ZnSb2F8 [No. 12] by HSE06 → least vertical distance from the electrons' band to the next, near its edge, in HSE06, up to 5 eV 0.17 eV
Zn2GeS4 [I-42m] by HSE06 → least vertical distance from the electrons' band to the next, near its edge, in HSE06, up to 5 eV 0.72 eV, mean mass of the heavier carrier in HSE06 1.12 mₑ
Ba2TiO4 [No. 14], carriers: electrons by HSE06 → least vertical distance from the electrons' band to the next, near its edge, in HSE06, up to 5 eV 0.17 eV
stannite Cu2HgGeTe4 [No. 121] by HSE06 → least vertical distance from the electrons' band to the next, near its edge, in HSE06, up to 5 eV 1.43 eV
CdSb2F8 [C2/m] by HSE06 → least vertical distance from the electrons' band to the next, near its edge, in HSE06, up to 5 eV 1.04 eV
InAsS4 [No. 82] by HSE06 → least vertical distance from the electrons' band to the next, near its edge, in HSE06, up to 5 eV 1.20 eV
stannite-type CuZn2GaSe4 by HSE06 → least vertical distance from the electrons' band to the next, near its edge, in HSE06, up to 5 eV 1.36 eV
HfSiO4 [No. 141] by HSE06 → least vertical distance from the electrons' band to the next, near its edge, in HSE06, up to 5 eV 0.00 eV
AuAlSe2 [No. 122] by HSE06 → least vertical distance from the electrons' band to the next, near its edge, in HSE06, up to 5 eV 1.66 eV
AgZn2InTe4 [No. 121] by HSE06 → least vertical distance from the electrons' band to the next, near its edge, in HSE06, up to 5 eV 1.31 eV
β-Li3VO4, carriers: both by HSE06 → least vertical distance from the electrons' band to the next, near its edge, in HSE06, up to 5 eV 0.00 eV, hole mass in HSE06, in the lightest direction 4.13 mₑ, hole mass in HSE06, in the heaviest direction 5.06 mₑ, assured density-of-states mass of the holes in HSE06 2.90 mₑ, complexity factor of the holes in HSE06 1.3, assured complexity factor of the holes in HSE06 1.0
delafossite AgInO2 by HSE06 → least vertical distance from the electrons' band to the next, near its edge, in HSE06, up to 5 eV 4.22 eV
MoOF3 [P21/c], carriers: electrons by HSE06 (remark: without spin-orbit coupling) → least vertical distance from the electrons' band to the next, near its edge, in HSE06, up to 5 eV 0.00 eV
SrGaGeH [No. 156] by HSE06 → least vertical distance from the electrons' band to the next, near its edge, in HSE06, up to 5 eV 1.03 eV
CuIn3Se5 [No. 1] by HSE06 → least vertical distance from the electrons' band to the next, near its edge, in HSE06, up to 5 eV 2.51 eV
stannite Cu2MgSnS4 by HSE06 → least vertical distance from the electrons' band to the next, near its edge, in HSE06, up to 5 eV 1.50 eV
antifluorite Mg2Ge [Fm-3m] by HSE06 → least vertical distance from the electrons' band to the next, near its edge, in HSE06, up to 5 eV 0.51 eV
CuAl3Sb2Se2 [No. 115] by HSE06 → least vertical distance from the electrons' band to the next, near its edge, in HSE06, up to 5 eV 0.51 eV
P2Se5 [P21/c] by HSE06 → least vertical distance from the electrons' band to the next, near its edge, in HSE06, up to 5 eV 0.00 eV, mean mass of the heavier carrier in HSE06 2.42 mₑ
Li2ZnSiTe4 [No. 121], carriers: electrons by HSE06 → least vertical distance from the electrons' band to the next, near its edge, in HSE06, up to 5 eV 0.80 eV
Ag2GaBSe4 [No. 82] by HSE06 → least vertical distance from the electrons' band to the next, near its edge, in HSE06, up to 5 eV 0.94 eV
SrIn2As2 [No. 194] by HSE06 → least vertical distance from the electrons' band to the next, near its edge, in HSE06, up to 5 eV 1.03 eV
defect chalcopyrite CdIn2Te4 [No. 82] by HSE06 → least vertical distance from the electrons' band to the next, near its edge, in HSE06, up to 5 eV 0.62 eV
In5Se5Br [No. 31] by HSE06 → least vertical distance from the electrons' band to the next, near its edge, in HSE06, up to 5 eV 0.00 eV